1. Cd₃SSe₂ in No. 9, S-on-Cd antisite (S_{Cd}), site 4a at 0.02 0.42 0.01: DFT-HSE06 transition level above valence band (-1/-2) 1.65 eV, transition level below conduction band (-1/-2) 0.04 eV